metallic rhodium [Fm-3m], Pt randomly substituted for Rh, 5.8 defects per 100 lattice sites by GGA-PBEsol => closest Pt···Pt contact 2.70 Å, shortest Pt–Rh distance 2.66 Å, closest Rh···Rh contact 2.63 Å